First-principles data

1. titanium (Ti) in P6_3/mmc, Ir in solid solution: RPBE on r²SCAN geometries (remark: the same calculation in r2SCAN missed its lab check on differences between solutes; this route is in doubt) equilibrium vacancy-mechanism diffusion activation energy Q, measured from its lowest-energy site 2.69 eV